Computed values

Task: estimate the LDA result for InSbO3(11-20) surface (No. 160) (t_film = 11.9 Å) (remark: doubtful: the cells may differ in a second way, such as a distortion that only some of them made, so their differences needn't come from the stated change).
Answer: valence band maximum below the vacuum level 7.00 eV

Q: What does HSE give for CuSr2Ge2O7(100) surface (No. 113) (t_film = 12.4 Å)?
A: The valence band maximum below the vacuum level is 6.00 eV.

Task: estimate the r²SCAN result for ordered Sc0.75In0.25N(010) surface (No. 59) (t_film = 11.3 Å).
Answer: valence band maximum below the vacuum level 3.95 eV

Task: estimate the r²SCAN result for SrTe(11-20) surface (No. 194) (t_film = 11.5 Å).
Answer: valence band maximum below the vacuum level 4.73 eV

Task: estimate the HSE06+D3 result for a 2D form of Pb2KC2O6F (No. 194) (1 monolayer).
Answer: valence band maximum below the vacuum level 6.08 eV

Task: estimate the GGA-PBEsol result for Ca6S5(010) surface (No. 12) (t_film = 17.9 Å).
Answer: valence band maximum below the vacuum level 2.93 eV

Q: What does HSE give for RhLaAsO(100) surface (No. 129) (t_film = 8.2 Å)?
A: The valence band maximum below the vacuum level is 3.85 eV.

Q: What does r2SCAN+D3(BJ)-ATM give for a neutral Se vacancy (next to 2 Al and 1 Ga) in a sheet of GaAlSe3 (60-atom cell) (remark: doubtful)?
A: The valence band maximum below the vacuum level is 5.87 eV.

Task: estimate the r2SCAN+SOC result for Na2CsF3(010) surface (No. 71) (t_film = 9.1 Å).
Answer: valence band maximum below the vacuum level 6.42 eV

Q: What does r²SCAN give for a neutral S vacancy (site 8 of 8) in a sheet of HfZr2TiS8 (36-atom cell) (remark: doubtful)?
A: The valence band maximum below the vacuum level is 5.25 eV.

Q: What does HSE give for BiBaBO4(001) surface (No. 12) (t_film = 12.8 Å)?
A: The valence band maximum below the vacuum level is 5.92 eV.

Task: estimate the LDA result for AlP3(10-11) surface (No. 166) (t_film = 10.2 Å).
Answer: valence band maximum below the vacuum level 4.83 eV

Q: What does TASK give for Be2SrN2(100) surface (No. 140) (t_film = 11.2 Å)?
A: The valence band maximum below the vacuum level is 4.69 eV.

Q: What does HSE12+SOC give for the (100) surface of Rb2MgClBr3 (Immm) (12.5 Å film)?
A: The valence band maximum below the vacuum level is 6.54 eV.

Q: What does GGA-PBEsol give for the (010) surface of ScIn3S6 (P21/m) (3.8 Å film)?
A: The valence band maximum below the vacuum level is 6.41 eV.

Task: estimate the LDA result for the (010) surface of Sc4N2Se3 (C2/m) (3.7 Å film).
Answer: valence band maximum below the vacuum level 6.27 eV